Computed values

GGA-PBEsol run on LaZn2 (P6/mmm), at 2 GPa finished: relative volume change = -3.238 %
rVV10 run on CrNbS4 (P-6m2), at 8 GPa (remark: doubtful) finished: relative volume change = -10.82 %
r²SCAN run on rhombohedral SrAl2HfO6 (R32), pressurized to 16 GPa finished: relative volume change = -6.801 %
r²SCAN run on trigonal In2Al4As4BiP (P3m1), pressurized to 1.5 GPa finished: relative volume change = -2.279 %
rVV10 run on trigonal Al2NCl (P3m1), pressurized to 4 GPa finished: relative volume change = -11.44 %
GGA-PBEsol run on ZrWN2 (P4/mmm), at 4.5 GPa finished: relative volume change = -1.346 %
GGA-PBEsol run on rhombohedral Pb3Ge2Se5 (R-3m), pressurized to 1 GPa finished: relative volume change = -1.647 %
GGA-PBE run on delafossite PdCoO2 (R-3m), pressurized to 6 GPa finished: relative volume change = -2.824 %
GGA-PBEsol run on tetragonal TaNi2 (I4/mmm), pressurized to 15 GPa finished: relative volume change = -5.470 %
GGA-PBE run on Zr2Ge2TeO (P4mm), at 5 GPa finished: relative volume change = -4.473 %
GGA-PBEsol run on hexagonal Ni2AsBr (P-6m2), pressurized to 15 GPa finished: relative volume change = -11.66 %
PBE+D3(BJ) run on hexagonal NbMoSe2Te2 (P-6m2), pressurized to 4.5 GPa finished: relative volume change = -7.607 %
GGA-PBEsol run on In2GaAlO6 (R3), at 6 GPa finished: relative volume change = -2.883 %
GGA-PBEsol run on rhombohedral Co3PtPd8Ni4 (R3m), pressurized to 8 GPa finished: relative volume change = -3.346 %
GGA-PBEsol run on MnTe (P63/mmc), at 4 GPa finished: relative volume change = -9.426 %
GGA-PBEsol run on tetragonal ZrTiSe4 (P-4m2), pressurized to 4.5 GPa finished: relative volume change = -4.609 %
r²SCAN run on tetragonal SrAl2SnO6 (I-42m), pressurized to 4 GPa finished: relative volume change = -2.112 %
PBE+D3(BJ) run on trigonal WMoSe2Te2 (P3m1), pressurized to 1.5 GPa finished: relative volume change = -2.650 %
GGA-PBE run on hexagonal LiZn3B (P6/mmm), pressurized to 6 GPa finished: relative volume change = -7.363 %
DFT-LDA run on rhombohedral Sn2AsI (R-3m), pressurized to 6 GPa finished: relative volume change = -9.749 %
GGA-PBE run on rhombohedral CdHgSeTe (R3m), pressurized to 3 GPa finished: relative volume change = -6.426 %
GGA-PBE run on tetragonal Sr2BiNbO6 (P4/mmm), pressurized to 10 GPa finished: relative volume change = -7.112 %
GGA-PBEsol run on rhombohedral Zr5CN4 (R-3m), pressurized to 6 GPa finished: relative volume change = -2.170 %
PBE+D3(BJ) run on trigonal InGa3Se2S2 (P3m1), pressurized to 4 GPa finished: relative volume change = -8.840 %